Computed values

At the r2SCAN with HSE06 band edges level, F_Se in Mg6SeS5 (C2/m, #12) shows an unpaired electron count at charge +1 of 0.00 and an unpaired electron count at charge 0 of 1.

At the r2SCAN with HSE06 band edges level, Ge_As in BeGeAs2 (I-42d, #122) shows an unpaired electron count at charge 0 of 1 and an unpaired electron count at charge -1 of 0.00.